Computed values

[DFT-HSE06] magnetite (Fe3O4) (space group Fd-3m): computed Eg = 0.8 eV